Simulation summary

Crystal  Symmetry  Case  Functional  Remark  Directional harmonic mean hole mass ⟨1/m$_{h}$*⟩⁻¹ [m_0]
Y2WN4  Fddd  -  r²SCAN  -  1.456
BeLi2Cl4  I-42m  -  HSE06  doubtful  3.060
Tl2GeSeTe  P21/m  -  r²SCAN  -  0.457
CuAu-ordered GaAlN$_{2}$  -  at 12 GPa  r²SCAN  -  0.574
ScAgSe$_{2}$  P2/m  -  LDA  -  0.258
TiSiO$_{4}$  I$\bar{4}$  -  LDA  doubtful  1.596
LaZrBiO6  P312  -  PBEsol  doubtful  3.227
Al$_{4}$NPAs$_{2}$  P$\bar{4}$m2  -  TASK  -  0.370